{"compound": "tetragonal O", "space_group": "No. 92", "system": "at p = 6 GPa", "method": "r2SCAN+D3(BJ)", "total magnetic moment per atom [μ_B/atom]": 1.00}
{"compound": "URh2Si2", "space_group": "Fmmm", "method": "HSE06", "total magnetic moment per atom [μ_B/atom]": 0.00}
{"compound": "tetragonal Ti4IrCo", "space_group": "No. 123", "method": "vdW-DF", "remark": "doubtful", "total magnetic moment per atom [μ_B/atom]": 0.03}
{"compound": "cubic FeIr2Ga", "space_group": "No. 225", "system": "at p = 6 GPa", "method": "LAK", "total magnetic moment per atom [μ_B/atom]": 1.22}